DFT results

Compound	Symmetry	System	Theory	Remark	Theoretical Eg (direct) [eV]	experiment
PtSnS	P213	(001) surface, 9.2 Å film	PBEsol	-	0.669	-
ScHO2	Cmc2_1	freestanding sheet, 1 layer	GLLB-SC	-	7.760	-
half-Heusler NiScSb	F-43m	-	r2SCAN	-	1.418	-
AgBiOCl2	Cmcm	sheet, 2 layers	LDA	doubtful: the cells may differ in a second way, such as a distortion that only some of them made, so their differences needn't come from the stated change	0.871	-
AlIn2Sb3	P3m1	-	HSE06@PBE	-	0.869	-
PbBrI	R3m	sheet, 1 layer	HSE06@PBE	-	3.853	-
In3PAsSb	P3m1	(11-20) slab, 6.5 Å film	PBE	-	0.598	-
MgO	Fm-3m	(001) surface, 6.3 Å film	HSE06@PBE	-	5.064	bulk MgO (rock-salt, Fm-3m): band gap = 7.8 eV (approximate)